According to mBJ, SiZr2TiO8 (space group Pmm2) has a computed E_g^dir of 3.282 eV. According to HSE06@PBE, monoclinic ordered Ge0.75Si0.25O2 (space group P2, monoclinic) (+3% shear deformation between [001] and [010]) has a computed E_g^dir of 3.874 eV.